PBE predicts that CoPtCu in P3m1 has an electronic DOS in a window of about ±0.4 eV centered on the Fermi energy of 0.953 states/eV per atom, a degree of spin polarisation around E_F of -62.49 % and a largest local spin magnetic moment μ_spin of 1.743 Bohr magnetons.